{"formula": "Pb4SnS5", "sg": "R-3m", "xc": "HSE06 hybrid DFT", "D_calc [g/cm3]": 7.028, "average nearest-neighbor distance [Å]": 2.962, "lattice parameter a [Å]": 4.199, "lattice parameter c [Å]": 51.43, "mean distance between the sulfur site and the 6 closest atoms [Å]": 2.969}